Simulation summary

oxygen vacancy near the a-SiO$_2$/β-Ga$_2$O$_3$($\bar{2}$01) interface, site 3.0 Å inside β-Ga$_2$O$_3$, measured from interface 2, coordinated by 4 Ga | HSE06 (remark: one site in one model; a metastable level; this method missed its lab check; includes rebonding) | vertical level above valence band of β-Ga2O3 (charge +1 to 0): 4.45 eV | lattice relaxation energy following the vertical +1 → 0 transition: 1.77 eV | vertical level above valence band of β-Ga2O3 (charge 0 to +1): 1.22 eV | lattice relaxation energy following the vertical 0 → +1 transition: 1.45 eV | mass-weighted displacement ΔQ between charge states +1 and 0: 12.3 amu^½ Å